[PBEsol] InGa5Se3S3, sheet (remark: doubtful): electron affinity χ = 3.85 eV
[PBE] Ta3N5, (001) film, about 10 Å thick, with Sb for the outermost Ta: IP = 4.99 eV
[PBEsol] Fe2Co in Fmmm, no. 69, (010) face, 7.9 Å film: mean distance to the closest neighbouring atom = 2.386 angstrom, distance between the top and bottom atomic planes of the slab = 5.982 angstrom, minimum nearest-neighbour distance = 2.337 angstrom
[r2SCAN] Mg3Cd2Zn3S8 in Cmm2, no. 35: volume = 22.1 Å3/atom
[PBE] scheelite-type calcium selenate, (001) face, 11.6 Å film: IP = 7.61 eV
[PBE+D3(BJ)] HfVS4 in P-3m1, no. 164, Nb_Hf center, 1 in 4: ΔE_sub = 1.45 eV
[LDA] potassium yttrium tetrafluoride, film, in (11-20) orientation,, about 8 Å thick (on the ordered crystal's own axes): IP = 7.97 eV
[PBEsol] Sc3B5As8 in Pm, no. 6: average nearest-neighbor distance for arsenic atoms = 2.063 angstrom
[r2SCAN] InGaP2 in R-3m, (11-20) surface, 5.6 Å film: surface energy γ = 0.80 J m⁻²
[PET-MAD-S 1.6+D3(BJ) (machine-learned potential)] ZrTe5 in Cmcm, sheet, 1 layer: ΔEf = -0.51 eV per atom
[rev-vdW-DF2] HfSSe in P-6m2, neutral S interstitial, 24-atom cell, from the pure elements (remark: doubtful: it includes the strain energy of another functional's geometry): formation energy = 0.16 eV
[HSE06@PBE] Mg4ZnS5 in C2/m, neutral S vacancy (next to 5 Mg and 1 Zn), 30-atom cell: calculated max. energy gap near EF = 2.542 eV, calculated energy separation between the highest filled and lowest empty states = 2.542 eV
[PBE] MoReS4 in Pm, no. 6: calculated bandgap = 0.00 eV
[PBE+D3(BJ)] MgCdZnS2O in Cmc21, no. 36: volume = 18.4 Å3/atom
[PBE+D3] CdBiO2Cl in P21/m: ΔEf = -1.25 eV per atom
[PBE] indium monoantimonide in Imm2, no. 44, (100) face, 14.0 Å film (remark: doubtful: it includes the strain energy of another functional's geometry): surface energy γ = 0.31 J m⁻²